Crystal	Symmetry	System	Theory	Remark	Result
diamond cubic Si	Fd-3m	Ti on Si's site, neutral, 1e20 defects/cm³	PBEsol (partly with r2SCAN force constants) + T-matrix and Boltzmann transport	the same calculation in r2SCAN missed its lab check; from a small supercell, whose images affect the defect strongly	lattice thermal conductivity at 200 K 80.0 W/(m K); lattice thermal conductivity at 400 K 44.8 W/(m K); lattice thermal conductivity at 600 K 31.8 W/(m K)
reaction H<sub>2</sub>O + GeCl(OH)<sub>2</sub>(OGeH<sub>3</sub>) → GeH<sub>3</sub>(OH) + GeCl(OH)<sub>3</sub> in aqueous solution	-	solutes in molecular (undissociated) form, 1 M in pure water, implicit solvation only	PBE0-D3(BJ)/SMD//B3LYP-D4	checked against only a few measurements	Gibbs energy of reaction at 25 °C -2.5 kJ/mol
the reaction SiCl3I* → SiCl2I* + Cl* on Si-terminated C54-TiSi2(111)	-	-	harmonic transition-state theory on optB88-vdW//rev-vdW-DF2	the same calculation in rev-vdW-DF2 missed its lab check on barriers	log10 of the forward rate constant in s⁻¹ (200 °C) 6.8; log10 of the forward rate constant in s⁻¹ (300 °C) 7.8; log10 of the forward rate constant in s⁻¹ (400 °C) 8.5; log10 of the backward rate constant in s⁻¹ (300 °C, per site at unit coverages) 0.7; log10 of the reaction probability per collision from the gas (300 °C) -4.2
Cu at the coincidence-site interface formed by Ru(0001) and WC-structure TaN(0001) with Ta termination	-	areal solute density 1/1.01 nm⁻², commensurate 16:13 surface cells, θ = 13.9°, ε(TaN) = 2.2%, 2.2%	PBEsol	the same calculation in r2SCAN missed its lab check; an idealized interface, with no sites tried inside the TaN; the conductor would break within itself first	Rice-Wang change in the work of separation per solute atom (negative if embrittling) (solute on the TaN fracture surface) -0.36 eV
Ga-Zn-O in the amorphous phase (Ga:Zn at. ratio 1:2)	-	O atom (bonded to 4 Zn; 3.59 Å from the defect) at an O vacancy holding two H (charge +2; as one H on metal and a hydroxyl; the missing O was bonded to 1 Ga and 3 Zn; nearest metals Ga at 1.9 Å, Zn at 1.9 Å, Zn at 2.1 Å, Zn at 2.8 Å and Zn at 3.3 Å)	HSE06 on r2SCAN geometries	such values missed their lab check; a learned potential made the glass	quadrupole coupling C_Q of ¹⁷O 1.81 MHz
(10-10) surface of GaN with one NH<sub>2</sub> bonded to each outermost gallium atom and one H to each outermost nitrogen atom	-	etch step *NH + HCl(g) → Cl (on 1 Ga) + *NH-H (HCl splitting its H-Cl bond), periodic slab with a lateral area of 0.99 nm²	rev-vdW-DF2//r2SCAN+rVV10	not checked against measurements; a barrierless path may exist; a higher saddle may lie on the way; the saddle covers only a later part of the step; the saddle covers only part of the step	reverse barrier 0.20 eV
bare Cu(111)	-	reaction Ru(EtCp)2 → C14H17Ru* + H* (by C-H scission; Ru(EtCp)2 = bis(ethylcyclopentadienyl)ruthenium) at a full inhibitor layer of acetylacetone (enol) (bound by Hacac → C5H7O2* + ½ H2; 2.7 per nm²), less one molecule per cell,, 1.48 nm² cell	r2SCAN+rVV10	the inhibitors move aside, over an unknown barrier	reacting C-H distance at the transition state 1.69 Å; reacting H-Cu distance at the transition state 1.65 Å; reacting C-Cu distance at the transition state 2.06 Å
the gas-phase dissociative electron attachment e⁻ + AlCl(OEt) → AlCl⁻ + OEt	-	-	r2SCAN-D4//ωB97X-D3(BJ)	not checked against measurements; a structure keeps a stray imaginary mode	thermochemical threshold energy at 0 K 2.58 eV